{"compound": "antipolar orthorhombic (Pbca) HfO2 with Mg on 6.25% of the cation sites and compensating vacancies on 3.12% of the O sites", "system": "clamped to the polar phase's (111) plane at -2% biaxial strain, in its own lowest orientation, one quasi-random Hf30Mg2O62 cell", "method": "r2SCAN+rVV10", "Bader charge of Mg (average) [e]": 1.77, "Bader charge of Hf (average) [e]": 2.72, "Bader charge of O (average) [e]": -1.37}